DFT results

lithium hexahydridoplatinate(IV) (Fm-3m); DFT (r2SCAN); atomic volume 8.3 Å³/atom
SrMoF6 (R-3); r2SCAN+U; atomic volume 17.3 Å³/atom